DFT results

DFT-r2SCAN gives Ba3Ga3Ge2TaO14 in P321 a shear modulus of 45 GPa and a Young's modulus (Y) of 118 GPa.

r2SCAN+rVV10 predicts that La2PbBi in Cmcm, orthorhombic has a shear modulus of 27 GPa and a Young's modulus (Y) of 69 GPa.

DFT-r2SCAN gives Pd2Si in P-62m a shear modulus of 54 GPa and a Young's modulus (Y) of 147 GPa.

r2SCAN+rVV10 gives CoAsTe in P2_13, cubic a shear modulus of 96 GPa and a Young's modulus (Y) of 227 GPa.